First-principles data

Cd2 Se1 Te5 Zn4 (P3m1, No. 156) by PBEsol -> V/N 28.8 Å³/atom
Mg1 Na4 Se6 Si2 (C2, No. 5), uniaxially strained by -2% along [100] by PBEsol (remark: doubtful) -> CBM effective mass 0.73 m0
Co1 Ru1 Sc4 (P4/mmm, No. 123) by SevenNet-0 (machine-learned potential) (remark: without LO-TO splitting) -> highest optical phonon frequency at Γ 258 cm⁻¹
Cr1 Cu1 P2 Se6 (C2, No. 5) by B3PW91 -> magnetization M 0.30 Bohr magnetons per atom
B1 Ga4 P5 (R3m, No. 160) by r2SCAN+SOC -> V/N 18.5 Å³/atom
Ag2 Cd1 Ge1 S3 Se1 (Cm, No. 8) by r2SCAN -> elastic-constant Debye temperature T_D 207.2 K
Sb2 Te3, ultrathin sheet by r2SCAN -> electron affinity 4.12 eV
SbGaSeTe2 (R3m) by WC -> theoretical band gap E_g 0.00 eV